Computed values

crystal; symmetry; case; method; energy relative to the unstrained cell [meV/atom]; mean in-plane stress, positive in tension [GPa]
SiTe; Cmc21; -1% biaxial strain in the (010) plane; r2SCAN+D4; 1.856; -1.038